When the reaction Rh(cod)(Cp)* → Rh(cyclo[CCH2CH2CHCHCH2CH2CH])(Cp)* + H* on Rh(211) precovered with 7.9 O per nm² (1.78 nm² cell, cod: 1,5-cyclooctadiene) is calculated with rev-vdW-DF2 (remark: this method missed its lab check on clean surfaces' barriers; the barrier may be too high, as the path starts above the reactants' lowest state; the layer rearranges into a higher form than its reference, and a lower one may exist), the energy of the transition state relative to the gas-phase reactant is -0.14 eV and the energy of the transition state less that on the clean surface, both relative to the gas is 2.69 eV. When the 28 Zn atoms in amorphous 2:1:2 indium-gallium-zinc oxide (defect-free, melt-quenched sample 7) is calculated with LAK on r²SCAN geometries (remark: such values missed their lab check; a learned potential made the glass), the mean size of the quadrupole coupling C_Q of ⁶⁷Zn (over all) is 19.0 MHz, the mean size of the quadrupole coupling C_Q of ⁶⁷Zn (over the 23 bonded to 4 O) is 20.0 MHz and the mean size of the quadrupole coupling C_Q of ⁶⁷Zn (over the 5 bonded to 5 O) is 14.6 MHz. When the etch step (*N)2SiF2 + CF4(g) → (*N)SiF3 + *N(CF3) (CF4 breaking the Si-N back bond; once the site has reacted with 1 HF; the site also has a dative bond to *NH2) on (0001) surface of β-Si3N4 terminated by F (6.0 nm⁻²) and NH (6.0 nm⁻²) (1.50 nm² supercell) is calculated with r²SCAN+rVV10 (remark: not checked against measurements), the adsorption energy before reaction (negative if bound) is -0.25 eV and the reaction energy (from the separated reactants to the product) is 0.05 eV. When the reaction Ba(NMe2)* + F* → Ba vacancy + BaF(NMe2)(g) at a top Ba atom (originally bonded to 7 F) on (111) facet of BaF2 (surface unit cell of 1.48 nm²) is calculated with rev-vdW-DF2//r²SCAN+rVV10 (remark: not checked against measurements), the desorption energy of the etch product is 4.95 eV. We ran rev-vdW-DF2 on r²SCAN+rVV10 geometries on one Ar atom in vitreous Sc2O3 (at one supercell's bottleneck, with a closest Ar–O contact of 2.46 Å and its centre 2.05 Å from the nearest atom of the empty host) (remark: not checked against measurements; a learned potential made the glass; bonds of the glass change; the gas only turns or shifts at the saddle; a lower path may be missing) and found that its barrier to permeation (highest point of the easiest path through the glass, relative to the free gas) is 4.64 eV and its barrier to diffusion (highest point of the easiest path through the glass, relative to the lowest site) is 2.42 eV. When the recoil ejection of TiO2 from the surface of initially bare TiN(100) with 2.8 O_N substitutions per nm² (16.18 eV recoil along the outward surface normal applied to TiO2 as a unit, bridging ligands included, 3 Ti-N and 8 O-Ti surface bonds, Ti 0.22 Å beneath the topmost atom, 0.71 nm² supercell, T = 0 K, single MD trajectory) is calculated with r²SCAN molecular dynamics, the largest displacement in the slab (as the TiO2 comes clear) is 0.20 Å. We ran DFT (r2SCAN) on an H atom (neighbours Ga at 1.76 Å (which has 4 O), In at 1.84 Å (5 O); nearest O at 2.30 and 2.33 Å) at an O vacancy with one H 3.4 Å away (charge 0; as H on metal; the missing O was bonded to 2 In and 2 Ga; the metals nearest to the vacant site are Ga at 1.9 Å, In at 2.0 Å, Zn at 2.2 Å, Ga at 2.9 Å and Zn at 3.7 Å) in amorphous In-Ga-Zn oxide (In:Ga:Zn = 3:2:1) (remark: a learned potential made the glass; this form is never the stable one in HSE06) and found that its net s spin on the atom (in its PAW sphere) is 0.007 electrons. When O atoms dispersed at random in the lattice interstices of dicobalt silicide (space group Pnma, no. 62) (6.2 defects per 100 lattice sites, initialized ferromagnetically, no phonons, orientationally averaged) is calculated with r²SCAN + Kubo-Greenwood on PBEsol geometries (remark: not checked against measurements; the host has few or slow carriers, so it may be off severalfold; any ferromagnetism of this host is weak, and may not be real; this functional tends to overestimate metals' moments), the residual resistivity of one spin channel alone (spin parallel to the starting moments) is 300 μΩ cm and the residual resistivity of one spin channel alone (spin antiparallel to the starting moments) is 500 μΩ cm. We ran binary-encounter-Bethe (BEB) theory on G0W0 levels//ωB97X-D3(BJ) on gaseous Ru(allyl) (name: (allyl)ruthenium) (remark: not checked against measurements) and found that its total electron-impact ionization cross section at 50 eV is 17.3 Å², its total electron-impact ionization cross section at 70 eV is 17.7 Å², its total electron-impact ionization cross section at 100 eV is 16.9 Å², its total electron-impact ionization cross section at 200 eV is 13.2 Å², its total electron-impact ionization cross section at 500 eV is 7.70 Å² and its total electron-impact ionization cross section at 1000 eV is 4.65 Å². When Sn substituting for Si complexed with Na at an interstitial site in quartz (silica) (space group P3_221, no. 154) (charge +1, atom: O with 1 Si at 1.63 Å, 1 Sn at 1.94 Å and 1 Na at 2.36 Å, 1.9 Å from the defect) is calculated with HSE06 ΔSCF on r²SCAN geometries (remark: such values missed their lab check), the core-level O 1s binding-energy shift (relative to the perfect crystal) is 0.64 eV. We ran LAK on r²SCAN geometries on a Ga atom (bonded to 4 O; 3.23 Å from the defect) at interstitial H (charge -1; as a hydroxyl; nearest metals Zn at 2.4 Å, Zn at 2.5 Å, Zn at 2.6 Å, Zn at 2.6 Å and Ga at 3.2 Å) in a-GaZnO (Ga:Zn = 1:2) (remark: such values missed their lab check; a learned potential made the glass; metals trap two of the electrons, and in HSE06 such forms are almost never as stable as charge +1; includes a lasting rearrangement of the glass; the sign means little, as η is near 1) and found that its quadrupole coupling C_Q of ⁷¹Ga is -12.1 MHz. We ran LAK on r²SCAN geometries on an In atom (bonded to 6 O; 3.95 Å from the defect) at an O vacancy holding one H (charge +1; as H on metal; the missing O was bonded to 3 In; nearest metals In at 2.0 Å, In at 2.3 Å, In at 2.4 Å, In at 3.1 Å and In at 3.2 Å) in amorphous In-Zn oxide (In:Zn = 2:1) (remark: such values missed their lab check, which had only other elements; a learned potential made the glass; the structure isn't a minimum in HSE06) and found that its quadrupole coupling C_Q of ¹¹⁵In is -156 MHz.